First-principles data

At the GGA-PBEsol level, HgZn3S2Se2 (P3m1) shows a bulk modulus K of 66 GPa.
According to MACE-MPA-0 (machine-learned potential), Ga<sub>3</sub>AlP<sub>3</sub>Sb (Amm2) has a bulk modulus K of 73 GPa.
At the GGA-PBEsol level, Rb<sub>3</sub>InP<sub>2</sub> (Ibam) shows a bulk modulus K of 18 GPa.
According to EAM (force field), Ti<sub>3</sub>Mo<sub>2</sub>Co (P4/mmm) has a bulk modulus K of 154 GPa.
At the MACE-MPA-0 (machine-learned potential) level, Al2Ga2SiO8 (C2/m) shows a bulk modulus K of 173 GPa.
According to Stillinger-Weber (force field), HgCd<sub>4</sub>Se<sub>4</sub>Te (Imm2) has a bulk modulus K of 50 GPa.
At the SevenNet-l3i5 (machine-learned potential) level, TaNb<sub>2</sub>Ti<sub>2</sub>N<sub>5</sub> (P3m1) shows a bulk modulus K of 275 GPa.
At the MACE-MPA-0 (machine-learned potential) level, V<sub>4</sub>InAlC<sub>2</sub> (P-6m2) shows a bulk modulus K of 177 GPa.
At the GGA-PBEsol level, Sr<sub>2</sub>Ag<sub>8</sub>ZnHg (P-6m2) shows a bulk modulus K of 75 GPa.
According to GGA-PBEsol, TaNb<sub>3</sub>SbN<sub>3</sub> (Cm) has a bulk modulus K of 158 GPa.
At the GGA-PBEsol level, Li<sub>6</sub>OTe<sub>2</sub> (Fm-3m) shows a bulk modulus K of 29 GPa.
According to PET-OMat-S (machine-learned potential), TaWMo<sub>2</sub> (Cmmm) has a bulk modulus K of 247 GPa.